DFT results

[r²SCAN with semicore states] glassy InGaZnO₄, O atom (bonded to 1 In, 1 Ga and 2 Zn at 1.84 to 2.14 Å), melt-quench model no. 6, without defects (remark: such values missed their lab check; a learned potential made the glass; the sign means little, as η is near 1): ¹⁷O quadrupole coupling C_Q (eQV_zz/h) = 2.39 MHz
[PBEsol on r²SCAN+rVV10 geometries] a free-standing (001) film of 8 cation layers cut from polar orthorhombic (Pca21) HfO2, polar axis c, 1×2 cell, with 1 × (O²⁻ added on the positive face and O²⁻ taken off on the negative face) per 52 Å² cell (remark: not checked against measurements): specific surface energy (mean of both faces) = 1.96 J/m2, ΔE vs. bulk monoclinic (P21/c) = 461.4 meV per cation, bulk energy of the parent phase with respect to monoclinic P21/c bulk = 60.0 meV per cation, vacuum-level shift on going from the negatively to the positively polarised face = -0.03 eV
[rev-vdW-DF2] NiCp2 adsorbed on Ir(111), with a quarter layer of O in fcc hollows (2×2), 0.98 intact molecules per nm² (remark: not checked against measurements; partly dissociated, with a bond stretched by over 18%): adsorption energy, defined as E(adsorbate/surface) − E(surface) − E(free adsorbate) = -1.66 eV
[LC-ωPBE-D3(BJ)/SMD//B3LYP-D4 with no outer waters] aqueous conversion of [Ag(C2H8N2)(H2O)2]⁺ (roughly tetrahedral, singlet, ligand bound by 2 amine N) to [Ag(C2H8N2)(H2O)]⁺ (trigonal planar, singlet, ligand bound by 2 amine N), balanced by liquid water; ligand, in any protonation state: ethylenediamine (remark: not checked against measurements): standard Gibbs energy change (ΔG°, 25 °C) = -10.1 kJ/mol
[r²SCAN + transition-state theory] interstitial H in amorphous Ga-Zn oxide (Ga:Zn = 2:1), 168-atom sample no. 3 (remark: a learned potential made the glass; not checked against measurements): proton-to-deuteron diffusion coefficient ratio at 100 °C = 1.7, proton-to-deuteron diffusion coefficient ratio at 200 °C = 1.7, proton-to-deuteron diffusion coefficient ratio at 300 °C = 1.7, proton-to-deuteron diffusion coefficient ratio at 400 °C = 1.6
[r²SCAN+rVV10] rutile TiO2 with 1 Zr for Ti in 8 formula units, (101) film clamped to the lattice of SnO2, space group P1, the ideal rutile cell's axes (remark: this method missed its lab check; for one orientation of the dopants; the cell is polar, so this may be a frozen ferroelectric's response; r2SCAN+rVV10 missed a lab check of how strain shifts anatase's soft mode; undoped rutile TiO2 comes out much too soft): soft-mode wavenumber along a = 68 1/cm, soft-mode frequency (E ∥ b) = 43 1/cm, soft phonon frequency for polarization along c = 88 1/cm, soft-mode dielectric strength normalised to the sum over all polar phonons (E ∥ a) = 0.11, fractional soft-mode contribution to ε_ion along b = 0.39, soft-mode fraction of the ionic dielectric constant along c = 0.45
[RPBE//r²SCAN+rVV10] HfF₄(100) carrying one additional HfF₄ formula unit, reaction Hf* + F* + Zn(C2H5)2(g) → Hf(C2H5)* + ZnF(C2H5)(g) at the added Hf atom (originally bonded to 6 F), simulation cell with a 1.52 nm² cross-section parallel to the surface (remark: not checked against measurements): reaction energy of the ligand uptake step = 1.18 eV
[ωB97X-D3(BJ)] gaseous SiF2(OtBu)⁺, singlet, cation of: (tert-butoxo)difluorosilicon: Si–F interatomic distance (central atom to ligand) = 1.536 Å, internuclear separation R(Si–O) = 1.531 Å, F–Si–F angle = 114 °, minimum F-Si-O angle = 121 °, widest angle at silicon between Si–F and Si–O bonds = 126 °
[r²SCAN with HSE06 band edges] alpha-Al2O3 [R-3c], interstitial Cr (remark: a lower state may be missing; the guest may have taken a host atom's site; an unsure finite-size correction): E_ZPL (electron capture, initial charge +3) = 4.24 eV, Franck–Condon shift for electron capture at charge +3 = 2.49 eV, emission FWHM at 300 K for electron capture in charge state +3 = 0.95 eV
[TASK on r²SCAN geometries] carbon-doped GaAs (F-43m) with a dopant concentration of 6.9×10²⁰ atoms/cm³ (3.12% of the gallium replaced), non-SOC calculation, ordered array of neutral impurities, host at its undoped r2SCAN lattice constants (remark: not checked against measurements; the conduction band edge is ill-defined): shift of the lowest split CBM level upon doping = -0.952 eV, spectral weight of the lowest level formed by splitting of the conduction band edge Ec = 29 %, doping-induced energy shift of the second level from the bottom of the split CB edge manifold = 0.143 eV, unfolding weight of the second CBM sublevel in order of increasing energy = 62 %
[B3LYP-D4/C-PCM] third transition state in the aqueous cleavage of the Si-Sb bond of SiH2(OH)-SbH2 (a cluster model of antimony-doped silicon) by F⁻, 3 further explicit waters, etchant at 1 mol/L, associative path; at this point: H transfer: distance between the central Si and the leaving Sb = 4.335 Å, magnitude of the imaginary wavenumber = 1245 1/cm
[HSE06 ΔSCF on r²SCAN+rVV10 geometries] SiO₂ (amorphous, 4.1 surface OH per nm²), surface O atom (bonded to Si, and to Si of the adsorbate; 0.4 Å below the adsorbate-free surface's top heavy atom) beside the adsorbed product of the step O-SiH(NMe2)2* → O-SiH2(NMe2)* + MeN=CH2 (earlier: SiH(NMe2)3 binds at O-H and loses NMe2 as HNMe2), areal coverage of 0.69 per square nanometer (remark: its lab check passed, but had no case like this; one small patch, and a learned potential made the glass; the surface is metastable, as it has a lower form; the product may have lower forms): EB(O 1s) (adsorbate-free surface E_vac = 0, calibrated to one experimental line) = 538.19 eV, O 1s core-level shift with respect to the substrate line = 0.02 eV
[DFT-LDA] α-PbO2-type TiO2 with 1 Al for Ti and 1 F for O in 8 formula units, lowest arrangement found, stress-free (remark: the same calculation in r2SCAN+rVV10 missed its lab check; these methods wrongly put other TiO2 phases below rutile; the α-PbO2-type cell's phonons weren't tested): energy with the rutile phase taken as zero = -14.3 meV per formula unit
[G0W0@r²SCAN + r²SCAN relaxation energies] diamond (C), Ti interstitial (Tiᵢ) (remark: a lower state may be missing; not converged with the cell's size; less sure for a partly filled d or f shell; the host's gap may be too narrow; not checked against measurements): (0/+1) level relative to the valence band maximum = 1.47 eV, (-1/0) level relative to the valence band maximum = 4.24 eV, (-2/-1) level relative to the valence band maximum = 4.57 eV
[rev-vdW-DF2] reaction Ru(chd)(CO)* → Ru(chd)* + CO* on Ru(10-15), chd: 1,3-cyclohexadiene: breaking Ru-C bond distance at the TS = 2.31 Å, magnitude of the TS imaginary frequency with the slab atoms held fixed = 141 1/cm, net charge on the adsorbate at the saddle point (Bader partitioning) = -0.49 e, ΔZPE‡ (forward) = 0.00 eV
[r²SCAN+rVV10] O₃ on W(110) with one threefold-hollow O per two surface W atoms in a (2×1) arrangement, coverage 0.88 per nm², reacted: split into 3 × O (on W), 2 O-O bonds opened (remark: not checked against measurements): energy change on reactive adsorption of the gas-phase molecule (negative if exothermic) = -13.77 eV
[rev-vdW-DF2//r²SCAN+rVV10] clean GaP(110), reaction Be (adatom) + Ga (top layer) → Be (top layer) + Ga (adatom) (an adatom's exchange into the top layer), 1.25 nm² cell (remark: not checked against measurements): energy of reaction = -0.98 eV
[PBE0-D3(BJ)//ωB97X-D3(BJ)] Sb–NH₂ bond cleavage in gas-phase Sb(NH₂) (remark: not checked against measurements; a ground state's spin is unsure): energy required to break the bond at T = 0 K = 2.35 eV
[RPBE ΔSCF on r²SCAN+rVV10 geometries] gaseous triethylindium (InEt3), C atom (bonded to 3 H and C; one of 3 alike), in the isolated-molecule limit (remark: its lab check passed, but lacked some of these elements): carbon 1s ionisation energy referred to the vacuum level and calibrated against one measured line = 290.21 eV, C 1s core-level shift with respect to C bound to 4 H atoms in gaseous CH₄ = -0.63 eV
[PW6B95-D3(BJ)//ωB97X-D3(BJ)] the gas-phase reaction Si(OCH3)3(CH2CH2CH3) + B(OH)(OSiH3)2 → Si(OCH3)2(CH2CH2CH3)(OB(OSiH3)2) + CH3OH, second reactant: a molecular model of boron's hydroxyl; surface modeled: silica (remark: not checked against measurements): 298 K reaction enthalpy = -10.2 kJ/mol
[PBEsol on HSE06 geometries] β-Si₃N₄ [#176], O-vacancy pair (Oᵢ–V(Si)), charge -3, spin 1/2, about Cs symmetry, nucleus: Si with 4 N at 1.72 to 1.74 Å, 4.1 Å from the atom with the most spin, mean of 2 alike: Voronoi spin population of the atom = 0.001 electrons
[PBEsol + Boltzmann transport with a constant relaxation time] MoBe₁₂ [#139], relaxed using the r2SCAN functional (remark: the same calculation in r2SCAN missed its lab check on Hall coefficients for a constant mean free path; the mean Hall coefficient's sign depends on the scattering that is assumed): weak-field ordinary Hall coefficient at 295 K with the magnetic field along the a axis = 5.58 ×10⁻¹⁰ m³/C, low-field ordinary RH (295 K, H ∥ c) = 13.0 ×10⁻¹⁰ m³/C, direction-averaged initial slope dρ_H/dB of the ordinary Hall resistivity at 295 K (negative if electron-like) = 8.05 ×10⁻¹⁰ m³/C
[r²SCAN+rVV10] bare Mo(110), reaction Cl* + SiMe3* → SiMe3Cl (ligand's removal by a reducing agent's fragment; following SiMe3Cl → SiMe3* + Cl*; the grafted Si is bonded to three Mo of the surface), 1.12 nm² cell (remark: not checked against measurements): energy barrier = 2.38 eV, backward barrier from the adsorbed products = 0.52 eV, max(Ej − Ei) over all states i and later states j of the reaction path, including the desorbed state = 2.65 eV
[r²SCAN molecular dynamics] H/Si₀.₅Ge₀.₅(100)-(2×1) (1 H per dimer atom) + HCl (0.8 nm⁻²), recoil ejection of Cl from the surface, outward normal impulse on an outermost chlorine atom bound to 1 surface silicon atom, 1.22 nm² simulation cell at 0 K (remark: not checked against measurements): Eth for recoil ejection = 4.88 eV, recoil threshold energy normalised by the frozen-atom removal energy = 1.18
[rev-vdW-DF2] COOH* → CO* + OH* on the Si-terminated C49-TiSi₂(021) surface (a < c < b) (remark: this method missed its lab check): transition-state energy relative to the adsorbed reactant = 0.86 eV
[DLPNO-CCSD(T)/CBS//B3LYP-D4 plus ωB97M-V/SMD solvation] aqueous oxidation of the Si-Si bond of SiH3-SiH3 (a cluster model of silicon) by H2O2 with NH3, 3 further explicit waters, etchant at 1 mol/L, its parts already together, an alternative to the lowest path found, multistep oxidation (remark: this method missed its lab check): overall free-energy barrier ΔG‡ (25 °C, largest climb from the reactants or any earlier minimum) = 80.9 kJ/mol
[r2SCAN meta-GGA] Zn-Hf codoped zincblende GaN with 16.7% and 16.7% of the cations replaced, respectively, no applied stress, one SQS realization with cell contents Ga₃₂Zn₈Hf₈N₄₈ (remark: not checked against measurements): lattice parameter a = 4.589 Å
[ωB97M(2)//PBE0-D3(BJ)] gas-phase reaction Cu(acac)2 + H2 → CuH(acac) + Hacac, acac: acetylacetonato (remark: not checked against measurements): ΔH_298K for the reaction = 138.0 kJ/mol
[r2SCAN meta-GGA] amorphous indium zinc oxide (In:Zn = 5:1 in atomic ratio) with interstitial chlorine, charge -1, as a chloride ion, with Cl bonded to In at 2.56 Å, In at 2.76 Å, In at 2.94 Å (remark: a learned potential made the glass): ω_max of the defect (harmonic, host fixed) = 254 1/cm, AIM charge q(Cl) of that atom = -0.69 e
[ωB97X-D3(BJ)] gaseous SiOCl(OH), name: chloro(hydroxo)oxosilicon: zero-point vibrational energy = 0.555 eV, lowest harmonic frequency = 256 1/cm, maximum harmonic vibrational wavenumber = 3876 1/cm
[CCSD(T)//ωB97X-D3(BJ)] the gas-phase dissociative ionization e⁻ + CF3NO → CF3 + NO⁺ + 2 e⁻, parent molecule: trifluoronitrosomethane: thermodynamic threshold energy at 0 K = 10.92 eV
[ωB97M-V/C-PCM//B3LYP-D4 with no outer waters] [Ru(H₂O)₆]³⁺ + C₂F₃O₂⁻ ⇌ [Ru(C₂F₃O₂)(H₂O)₅]²⁺ + H₂O in water, ligand, in any protonation state: trifluoroacetate (remark: the same calculation in ωB97M-V/SMD missed its lab check): log₁₀ K_bind (25 °C) = 16.0